* clean Cu(111) vs. SiOCH modelled as methylated a-SiO$_{2}$ with 2.8 Si-CH$_{3}$/nm² and 1.4 OH/nm², initial uptake of TaCl5 after the inhibitor (dimethylamino)trimethylsilane (100 Pa; a full layer wherever it stays), precursor partial pressure 10 Pa: transition-state theory on optB88-vdW//r²SCAN+rVV10 (no better than guessing on published processes) (remark: r2SCAN+rVV10 missed its lab check on sticking probabilities; first steps on ideal surfaces, not a film's selectivity; one patch of a glass that a learned potential made; the limits are for a further step that takes 1 s or no time; the slab may have a lower form; this approach missed its lab check on selectivity) lower bound on log10(r$_{uptake}$ on Cu(111) / r$_{uptake}$ on SiOCH) at 250 °C 10.1, lower bound on log10(r$_{uptake}$ on Cu(111) / r$_{uptake}$ on SiOCH) at 400 °C 5.2, lower bound on log10(r$_{uptake}$ on Cu(111) / r$_{uptake}$ on SiOCH) at 550 °C 2.0, upper bound for the uptake rate on Cu(111) relative to that on SiOCH, as log10, at 250 °C 14.9, upper bound for the uptake rate on Cu(111) relative to that on SiOCH, as log10, at 400 °C 12.5, upper bound for the uptake rate on Cu(111) relative to that on SiOCH, as log10, at 550 °C 10.8